Calculated properties

rhombohedral ordered PbS0.6Te0.4 [R-3m] was studied in DFT-r2SCAN, where its hole mass (harmonic mean over directions) equals 0.170 m_e.
MgScNO [P4/mmm] was studied in SevenNet-l3i5 (machine-learned potential), where its volume equals 10.7 Å³ per atom.
Within DFT-r2SCAN, the (110) tetragonal WMo2Cr surface [P4/mmm] (4.3 Å thick layer) is found to have a mean distance to the nearest neighbour of 2.453 Å, a distance between the film's outermost nuclei of 2.067 Å and a shortest distance between two atoms of 2.416 Å.
Within DFT-r2SCAN, Rb substituting for K (site 1 of 2) in K2BaSnI6 [R3] (1 in 6) is found to have a substitution energy of -0.05 eV.